HSE06 predicts that a dangling bond on a twofold-coordinated N atom (two Si neighbors) close to the SiO2/Si3N4 interface (at a depth of 6.0 Å in amorphous Si3N4 from interface 2) (remark: one site in one model; this method missed its lab check) has an unrelaxed trap level (0 → -1, initial-state geometry) above the valence band top of amorphous Si3N4 of 2.37 eV, a Franck-Condon relaxation energy in charge state -1 after the vertical transition from 0 of 1.00 eV, an unrelaxed trap level (-1 → 0, initial-state geometry) above the valence band top of amorphous Si3N4 of 0.44 eV, a Franck-Condon relaxation energy in charge state 0 after the vertical transition from -1 of 0.92 eV and a ΔQ = (Σ mi ΔR_i²)^½ between charge states 0 and -1 of 1.7 amu^½ Å.